{"formula": "BaSr2GaO4F", "sg": "I4/mcm", "case": "at 600 K", "xc": "r²SCAN", "single-grain lattice thermal conductivity κ_l (a axis, 100 nm grain) [W/mK]": 1.4, "grain-interior phonon thermal conductivity parallel to b at 100 nm grain size [W/mK]": 1.4, "κ_L along c in a single 100 nm grain [W/mK]": 1.5}
{"formula": "MgIn2F8", "sg": "C2/m, no. 12", "case": "at 300 K", "xc": "r²SCAN", "single-grain lattice thermal conductivity κ_l (a axis, 100 nm grain) [W/mK]": 5.1, "grain-interior phonon thermal conductivity parallel to b at 100 nm grain size [W/mK]": 3.1, "κ_L along c in a single 100 nm grain [W/mK]": 3.0}
{"formula": "InS", "sg": "P6_3/mmc, no. 194", "case": "at 300 K", "xc": "r2SCAN+rVV10", "single-grain lattice thermal conductivity κ_l (a axis, 100 nm grain) [W/mK]": 8.1, "grain-interior phonon thermal conductivity parallel to b at 100 nm grain size [W/mK]": 8.1, "κ_L along c in a single 100 nm grain [W/mK]": 1.0}
{"formula": "Ga2SeS2", "sg": "Imm2, no. 44", "case": "at 300 K", "xc": "r²SCAN", "single-grain lattice thermal conductivity κ_l (a axis, 100 nm grain) [W/mK]": 11, "grain-interior phonon thermal conductivity parallel to b at 100 nm grain size [W/mK]": 4.2, "κ_L along c in a single 100 nm grain [W/mK]": 3.2}
{"formula": "CaCoOS", "sg": "P6_3mc, no. 186", "case": "at 300 K", "xc": "r²SCAN", "single-grain lattice thermal conductivity κ_l (a axis, 100 nm grain) [W/mK]": 7.2, "grain-interior phonon thermal conductivity parallel to b at 100 nm grain size [W/mK]": 7.2, "κ_L along c in a single 100 nm grain [W/mK]": 4.2}
{"formula": "CoHfF6", "sg": "R-3, no. 148", "case": "at 300 K", "xc": "r2SCAN+U", "single-grain lattice thermal conductivity κ_l (a axis, 100 nm grain) [W/mK]": 2.7, "grain-interior phonon thermal conductivity parallel to b at 100 nm grain size [W/mK]": 2.7, "κ_L along c in a single 100 nm grain [W/mK]": 3.2}
{"formula": "InAlRuO6", "sg": "P-31c", "case": "at 600 K", "xc": "r²SCAN", "remark": "metallic, and in good metals electrons carry most of the heat; the lattice part leaves out scattering by electrons, so may be too high", "single-grain lattice thermal conductivity κ_l (a axis, 100 nm grain) [W/mK]": 3.7, "grain-interior phonon thermal conductivity parallel to b at 100 nm grain size [W/mK]": 3.7, "κ_L along c in a single 100 nm grain [W/mK]": 3.1}
{"formula": "CuGe2P3", "sg": "Cc, no. 9", "case": "at 600 K", "xc": "r²SCAN", "single-grain lattice thermal conductivity κ_l (a axis, 100 nm grain) [W/mK]": 8.2, "grain-interior phonon thermal conductivity parallel to b at 100 nm grain size [W/mK]": 7.5, "κ_L along c in a single 100 nm grain [W/mK]": 7.8}